Computed values

## Pt2PdAl (Fmmm), neutral Pd-on-Pt antisite (12-fold site), 32-atom cell
HSE06 hybrid DFT results
DOS within ~0.4 eV of EF: 0.413 states/eV per atom

## InMn2O6Ta (R3, rhombohedral), neutral Mn_{In} defect, 40 atoms per supercell
DFT (PBEsol) results
total spin magnetic moment of the cell: 6 μB
maximum local spin moment: 4.137 μB

## Pd2Se3 (R-3c, rhombohedral), neutral Se_{Pd} defect, 30-atom simulation cell, Se-rich chemical potentials
DFT (PBEsol) results
ΔEf: 0.85 eV

## GaMgSc (P31m, trigonal)
SCAN results
DOS within ~0.4 eV of EF: 0.400 states/eV per atom

## Co7Nb5Ta (R3m, rhombohedral)
HSE03 results
remark: doubtful: the cells may be in different spin or electronic states, so their differences needn't come from the stated change
DOS within ~0.4 eV of EF: 0.735 states/eV per atom

## BaF12Mg2Pb3 (Amm2, orthorhombic)
r2SCAN meta-GGA results
formation energy per atom: -3.30 eV atom⁻¹

## Cr2RuV3 (P4/mmm, tetragonal), (110)-oriented surface, 8.2 Å thick
r2SCAN meta-GGA results
E_vac − EF: 4.81 eV

## Ba3S6SnSr2 (C2, monoclinic)
r2SCAN meta-GGA results
V/N: 30.1 Å3/atom